Calculated properties

Rb2NbCl6 in Fm-3m / DFT (PBE) (remark: doubtful: it includes the strain energy of another functional's geometry) / energy of formation: -1.7 eV/atom; vs expt.: formation enthalpy -1619 kJ/mol, or -1.864 eV/atom